With r²SCAN, we obtain for O4 Se1 Sr1 (space group I41/a, #88) ((001) plane strained biaxially by -0.75%) an ε_s of 9.